r2SCAN+rVV10 run on AcPS (Pnma) finished: B_0 = 71 GPa
r2SCAN run on CaLaMgO6Ta(010) surface (Pc) finished: ionization potential = 6.4 eV
band alignment (HSE06, as a correction to r2SCAN+rVV10) run on KNa3Sr2Te2I4 (C2/m), (10-1) surface, against: InP finished: HSE06 CBO vs. InP at the lowest-energy facet = 2.84 eV, hole barrier height Φ_h from InP (HSE06, most stable facet) = -0.66 eV, minimum band offset relative to InP (HSE06) = -0.66 eV
r2SCAN run on Al9Ir3Y2 (Cmcm), elements: metals finished: minimum site-exchange energy of two unlike atoms = 2.12 eV